First-principles data

Compound	Symmetry	Case	Method	Remark	Result
CaO3P	R-3	-	SevenNet-l3i5+D3(BJ) (machine-learned potential)	-	lowest optical phonon at the zone centre (negative if imaginary) -395.9 cm⁻¹
NbCo4Pt	F-43m	+3% biaxial strain in the (001) plane	DFT-r2SCAN	doubtful	volume 13.0 Å³ per atom
NiO	R-3m	uniaxial strain ε = +0.75% along [1-100]	DFT-PBEsol	doubtful	mean electron effective mass 0.90 electron masses
Cl6OSTi	P-1	(001) in-plane biaxial strain of -1%	SOGGA11	doubtful	mean electron effective mass 3.42 electron masses